First-principles data

| Crystal | Case | Method | Remark | Integrated IR absorption intensity per cell, polarised along the surface normal [km/mol] |
|---|---|---|---|---|
| (101)-oriented alpha-cristobalite SiO2 with 4.9 Q3 Si-OH surface sites per nm² | band of the O-H stretch of weakly hydrogen-bonded OH bonded to Si (the lower in wavenumber of 2 such; 2 modes per cell) at the reacting site before the step O-SiMe3* + Si2Cl6 → O-Si(SiCl3)Cl2* + SiMe3Cl (earlier: SiMe3(NMe2) binds at O-H and loses NMe2 as HNMe2; SiCl3 = trichlorosilyl), cell area 1.6 nm² | PBEsol | not checked against measurements | 24 |